Computed values

[PET-OMat-S (machine-learned potential)] NaGeP in P6₃mc, #186: elastic constant C44 = 14.75 GPa, Poisson's ratio (Hill average) = 0.237, longitudinal speed of sound in a polycrystal = 4.691 km/s, transverse speed of sound in a polycrystal = 2.754 km/s, elastic Debye temperature = 323.5 K
[MACE-MPA-0 (machine-learned potential)] FePdNi in I4mm, #107: elastic constant C44 = 102.6 GPa, Poisson's ratio (Hill average) = 0.322, longitudinal speed of sound in a polycrystal = 5.252 km/s, transverse speed of sound in a polycrystal = 2.691 km/s, elastic Debye temperature = 382.0 K
[MACE-MPA-0 (machine-learned potential)] Ni₂AuZn₃ in P4/mmm, #123 (remark: doubtful: it relaxed to a cell whose proportions differ from the given one's by over 8%): elastic constant C44 = 64.73 GPa, Poisson's ratio (Hill average) = 0.374, longitudinal speed of sound in a polycrystal = 4.070 km/s, transverse speed of sound in a polycrystal = 1.823 km/s, elastic Debye temperature = 257.3 K
[PBEsol] In₅P₄Sb in I4̄m2, #119: elastic constant C44 = 36.37 GPa, Poisson's ratio (Hill average) = 0.298, Vickers hardness (empirical estimate) = 4.255 GPa, longitudinal speed of sound in a polycrystal = 4.413 km/s, transverse speed of sound in a polycrystal = 2.367 km/s, elastic Debye temperature = 262.1 K
[rVV10] Sn₃GeS₂Se₆ in P3m1, #156: elastic constant C44 = 7.73 GPa, Poisson's ratio (Hill average) = 0.309
[PET-MAD-S 1.6 (machine-learned potential)] Sr2PtPd3 in R-3m: elastic constant C44 = 31.40 GPa, Poisson's ratio (Hill average) = 0.327, longitudinal speed of sound in a polycrystal = 3.849 km/s, transverse speed of sound in a polycrystal = 1.953 km/s, elastic Debye temperature = 239.3 K
[MACE-MPA-0 (machine-learned potential)] YRu2AsSi in I4mm: elastic constant C44 = 52.68 GPa, Poisson's ratio (Hill average) = 0.280, longitudinal speed of sound in a polycrystal = 5.425 km/s, transverse speed of sound in a polycrystal = 2.999 km/s, elastic Debye temperature = 384.5 K
[PET-OMAD-S (machine-learned potential)] CdGaSbS in R3m, #160: elastic constant C44 = 17.50 GPa, Poisson's ratio (Hill average) = 0.317, longitudinal speed of sound in a polycrystal = 3.914 km/s, transverse speed of sound in a polycrystal = 2.026 km/s, elastic Debye temperature = 226.3 K